{"formula": "Hf2Co3Ni4", "sg": "#69", "xc": "DFT (r2SCAN)", "quadrupole coupling size (Ni) [MHz]": 9.40, "highest NQR line (Ni) [MHz]": 4.91}
{"formula": "BaSc2S3", "sg": "P-3m1", "xc": "DFT (r2SCAN)", "quadrupole coupling size (Sc) [MHz]": 1.37, "highest NQR line (Sc) [MHz]": 0.294}
{"formula": "TiCr2Si6", "sg": "C222", "xc": "DFT (r2SCAN)", "quadrupole coupling size (Cr) [MHz]": 6.63, "highest NQR line (Cr) [MHz]": 3.71}
{"formula": "C2H10Co2F4N2O6P2", "sg": "C2/c", "xc": "r²SCAN+rVV10", "quadrupole coupling size (Co) [MHz]": 98.8, "highest NQR line (Co) [MHz]": 20.9, "field gradient Vzz (C) [×10²¹ V/m²]": 3.24, "field gradient's asymmetry (C)": 0.36, "field gradient Vzz (P) [×10²¹ V/m²]": 6.90, "field gradient's asymmetry (P)": 0.05}
{"formula": "Sr2Ca5Sn3N2", "sg": "#65", "xc": "DFT (r2SCAN)", "quadrupole coupling size (N) [MHz]": 0.683, "highest NQR line (N) [MHz]": 0.593}
{"formula": "Sr2BiRhO6", "sg": "#12", "xc": "DFT (r2SCAN)", "quadrupole coupling size (Bi) [MHz]": 11.0, "highest NQR line (Bi) [MHz]": 1.74, "field gradient Vzz (Rh) [×10²¹ V/m²]": 5.61, "field gradient's asymmetry (Rh)": 0.90}
{"formula": "Sr2Pt3Sn4Ge", "sg": "#115", "xc": "DFT (r2SCAN)", "quadrupole coupling size (Ge) [MHz]": 67.4, "highest NQR line (Ge) [MHz]": 11.2}
{"formula": "Mg2Hf3Zr2", "sg": "#65", "xc": "DFT (r2SCAN)", "quadrupole coupling size (Zr) [MHz]": 6.35, "highest NQR line (Zr) [MHz]": 1.87}
{"formula": "LiIO3", "sg": "P63", "xc": "DFT (r2SCAN)", "quadrupole coupling size (I) [MHz]": 910, "highest NQR line (I) [MHz]": 273, "field gradient Vzz (O) [×10²¹ V/m²]": 14.1, "field gradient's asymmetry (O)": 0.16, "quadrupole coupling size (O) [MHz]": 8.71, "highest NQR line (O) [MHz]": 2.60}
{"formula": "C15H12BrNO", "sg": "P21", "xc": "r²SCAN+rVV10", "quadrupole coupling size (N) [MHz]": 3.65, "highest NQR line (N) [MHz]": 3.02, "field gradient Vzz (Br) [×10²¹ V/m²]": 72.9, "field gradient's asymmetry (Br)": 0.12, "quadrupole coupling size (Br) [MHz]": 544, "highest NQR line (Br) [MHz]": 273}
{"formula": "MnInGaS4", "sg": "R3m", "xc": "r²SCAN+rVV10", "quadrupole coupling size (In) [MHz]": 58.1, "highest NQR line (In) [MHz]": 9.66, "field gradient Vzz (Ga) [×10²¹ V/m²]": -1.69, "field gradient's asymmetry (Ga)": 0.04, "quadrupole coupling size (Ga) [MHz]": 6.97, "highest NQR line (Ga) [MHz]": 3.49}
{"formula": "RbK2In3I6", "sg": "#12", "xc": "r²SCAN+rVV10", "quadrupole coupling size (K) [MHz]": 0.388, "highest NQR line (K) [MHz]": 0.194}